Computed values

## hexagonal MoS₂ (0001) on WSe₂ (0001)
r²SCAN+rVV10 with HSE06 band edges results
valence band offset ΔEv (positive if lower in WSe₂): -0.58 eV
conduction band offset ΔEc (positive if lower in WSe₂): -0.55 eV
measured: the interface of WSe2 with MoS2: valence band offset 0.83 eV (WSe2's edge is the higher, monolayer heterobilayer with finite twist angle, at K, micro-XPS with STM/STS), conduction band offset 0.76 eV (WSe2's edge is the higher, monolayer heterobilayer with finite twist angle, at K, micro-XPS with STM/STS)